DFT results

Crystal & Symmetry & Case & Functional & Result & experimental value \\
\hline
ZrCoGe$_2$ & P4/nmm, no. 129 & - & r2SCAN+rVV10 & spin polarisation of the current, negative for the minority spin 0.00 %; root-mean-square Fermi velocity 4.72 10⁵ m/s; lowest plasma frequency of any direction 3.14 eV; resistivity times mean free path 15.8 10⁻¹⁶ Ω m²; resistivity times mean free path, along the best axis 13.6 10⁻¹⁶ Ω m²; resistivity times mean free path, along the worst axis 23.5 10⁻¹⁶ Ω m² & - \\
ordered Mg$_{0.8}$Zn$_{0.2}$Se & R3m, no. 160 & - & HSE06 hybrid DFT & volume 25.7 Å³/atom & - \\
CaBi2Te4 & R-3m & temperature: 300 & Boltzmann equation in PET-MAD, on a structure that the potential relaxed and DFT didn't & share of the heat-carrying phonons' scattering that is by four-phonon collisions at 300 K by the Boltzmann equation in a learned potential 8.0 %; free path beyond which half of the heat is carried at 300 K by the Boltzmann equation in a learned potential 28.3 nm; lattice thermal conductivity along a at 300 K by the Boltzmann equation in a learned potential 2.45 W/(m K); lattice thermal conductivity along b at 300 K by the Boltzmann equation in a learned potential 2.45 W/(m K); lattice thermal conductivity along c at 300 K by the Boltzmann equation in a learned potential 0.64 W/(m K) & - \\
ZrTa2C3 & P-3m1 & - & r2SCAN meta-GGA & bulk modulus 301 GPa & - \\
Cd4TeS3 & P-43m & (110) surface & r2SCAN+rVV10 & surface energy 0.47 J/m2 & - \\
NaGaTe₂ & I4̄2d, no. 122 & - & r2SCAN meta-GGA & computed least direct gap 1.98 eV & - \\
SrPtSn & Pnma, no. 62 & - & r2SCAN meta-GGA & computed band gap 0.00 eV & - \\
InGeO$_3$ & P$\bar{3}$1m, no. 162 & - & r2SCAN meta-GGA & density 5.32 g/cm³; energy above competing phases 19 meV/atom; cohesive energy 4.69 eV/atom & - \\
Sc$_8$TiN$_6$ & R$\bar{3}$, no. 148 & - & r2SCAN meta-GGA & bulk modulus 133 GPa & - \\
DyMoO$_4$Br & P$\bar{1}$, no. 2 & - & r2SCAN meta-GGA & energy of formation -2.65 eV/atom & - \\
SrHg$_2$In$_2$ & I4/mmm, no. 139 & - & Meep, on r2SCAN+rVV10 & wire-grid extinction ratio at 248 nm 15.6 dB; wire-grid transmittance at 248 nm 47 % & - \\
SrGaGeH & P3m1, no. 156 & - & HSE06 with spin-orbit coupling where it matters, at 300 K & density-of-states mass of the electrons in HSE06 1.10 mₑ & - \\
orthorhombic strontium cerium oxide & - & - & HSEsol & computed least direct gap 4.33 eV; density 5.96 g/cm³; energy above competing phases 30 meV/atom & density = 5.854 g/cm³ (perovskite, from unit-cell volume) \\
ordered CdTe$_{0.2}$S$_{0.8}$ & I$\bar{4}$, no. 82 & temperature: 600, bands: hse06, carriers: electrons, doping: 19 & AMSET without the carriers' screening of phonons (r2SCAN's bands fitted to HSE06's, with spin-orbit coupling) & mobility of electrons at 600 K by AMSET 104 cm²/(V s); mobility of electrons at 600 K by AMSET along the second-best axis 105 cm²/(V s); share of polar phonons in the pure crystal's scattering of electrons at 600 K 95 %; rate at which polar phonons scatter electrons in the pure crystal at 600 K 95.7 per ps; mobility with 10¹⁹ electrons per cm³ at 600 K by AMSET 80 cm²/(V s); conductivity with 10¹⁹ electrons per cm³ at 600 K by AMSET 128 S/cm & - \\
barylite-1O (BaBe$_2$Si$_2$O$_7$) & - & - & Boltzmann equation in r2SCAN & share of the lattice thermal conductivity that is tunnelling between modes at 300 K by the Boltzmann equation in r2SCAN 6.00 %; mean width of the phonons, as a share of their frequency, at 300 K by the Boltzmann equation in r2SCAN 1.10 %; mean lattice thermal conductivity at 300 K by the Boltzmann equation in r2SCAN 5.80 W/(m K); mean lattice thermal conductivity in r2SCAN at 300 K in grains of 20 nm 2.9 W/(m K) & - \\
Cu$_2$SiTe$_3$ & Cc, no. 9 & - & perturbation theory (r2SCAN) & electronic permittivity, as AMSET was given it 14.4 & - \\